DFT results

[HSE06 ΔSCF on r2SCAN+rVV10 geometries] hydroxylated (0001) surface of α-Al2O3 with a bridging OH density of 15.3 nm⁻², Mo atom (in Cl3MoO; bonded to O and 3 Cl, and to 3 O of the surface) of the adsorbed product of the step O-H* + MoOCl4 → O-MoOCl3* + HCl, at a coverage of 0.73/nm² (remark: its lab check passed, but had no case like this; its calibration, in a metal, may not carry over; the product may have lower forms; less sure, as electrons probably drifted into a level that the hole pulls down; functionals disagree widely; less sure for a transition metal in a compound): core-level Mo 3d5/2 binding energy (from the vacuum level of the adsorbate-free surface, calibrated to one measured line) = 237.39 eV
[DFT (r2SCAN)] A-type lanthanum(III) oxide, Mn_La, total magnetic moment 1 μB for q = +3 and 2 μB for q = +2 (remark: the spin is unsure; may be a broken-symmetry spin state; one charge would lose its carrier to a band; the host also self-traps holes; from an extrapolated curve; such barriers missed their lab check, and real ones can be far lower): classical capture barrier from the configuration-coordinate curves (hole capture at charge +2) = 0.18 eV, Marcus capture barrier (hole capture at charge +2) = 0.19 eV
[RPBE] hexagonal cobalt metal (No. 194), ⟨a⟩-type edge dislocation on the prismatic plane, b = (1/3)⟨11-20⟩, u = [0001], gliding on (1-100), periodic array of dipoles, d_core–core = 20 Å (remark: not checked against measurements): line energy (core and elastic parts) = 0.965 eV/Å, prelogarithmic elastic factor = 0.389 eV/Å, excess volume per unit length = 3.4 Å³/Å
[hybrid DFT (HSE06)] beta-gallia, F_O–V_Ga center, charge +1, spin 3/2, on the Ga site with 4 O at a mean 1.84 Å and the O site with 3 Ga at a mean 1.91 Å, about Cs symmetry, nucleus: O with 3 Ga at 2.01 to 2.06 Å, 3.03 Å from the atom with the most spin (remark: the ground state is unsure): isotropic ¹⁷O hyperfine coupling a = -16.7 MHz, axial ¹⁷O hyperfine coupling b (A∥ = a + 2b) = -43.2 MHz, quadrupole coupling eQVzz/h of ¹⁷O = -14.2 MHz, field-gradient asymmetry η = 0.02, net spin on the atom (in its Voronoi cell) = 0.865 electrons, net s spin on the atom (in its PAW sphere) = 0.013 electrons
[r2SCAN+rVV10] Be-doped polar orthorhombic HfO2 (Pca2₁) with Be on 3.12% of cation sites and charge-compensating vacancies on 1.56% of O sites, stress-free, single Hf31BeO63 special quasirandom structure, collective polarization reversal through the Pbcm intermediate with oxygen crossing the cation planes: mean travel of the anions relative to the cations = 0.724 Å, effective charge of an anion over its travel = -2.04 e
[HSE06 ΔSCF on r2SCAN geometries] amorphous mixed oxide of indium, gallium and zinc in the atomic proportions 2:3:1, O atom (neighbours In at 2.04 Å (which has 5 O), In at 2.08 Å (6 O), In at 2.11 Å (6 O); 2.63 Å from the defect) at interstitial H (charge -1; as H on metal; nearest metals In at 1.8 Å, In at 2.1 Å, Ga at 2.9 Å, In at 3.0 Å and Ga at 3.4 Å) (remark: not checked against measurements; a learned potential made the glass; usually not the lowest form at this charge; without the cell's charged background, about 0.2 eV higher per unit of positive charge): core-level O 1s binding-energy shift (relative to its element's mean in the defect-free film) = -0.89 eV
[LAK on r2SCAN geometries] amorphous indium gallium oxide with an atomic In:Ga ratio of 1:1, O atom (bonded to 1 In and 2 Ga; 3.09 Å from the defect) at an O vacancy holding one H (charge +1; as H on metal; the missing O was bonded to 1 In and 2 Ga; nearest metals Ga at 1.8 Å, In at 2.0 Å, Ga at 2.7 Å, Ga at 3.0 Å and In at 3.2 Å) (remark: such values missed their lab check; a learned potential made the glass): quadrupole coupling C_Q of ¹⁷O = 5.28 MHz
[HSE06 ΔSCF on r2SCAN+rVV10 geometries] hydroxylated monoclinic HfO2(-111), with 2.3 terminal OH and 2.3 bridging OH per nm², surface Hf atom (bonded to 6 O, and to Cl of the adsorbate; 1.5 Å below the adsorbate-free surface's top heavy atom; one of 2 alike) beside reacted Si(nPr)Cl3 (split into C3H7Cl2Si (on Hf and O) and Cl (on Hf)), coverage 0.76 per nm² (remark: its lab check passed, but had no case like this; its calibration, in a metal, may not carry over; other products may be lower; less sure for a transition metal in a compound): core-level Hf 4f7/2 binding energy (from the vacuum level of the adsorbate-free surface, calibrated to one measured line) = 21.40 eV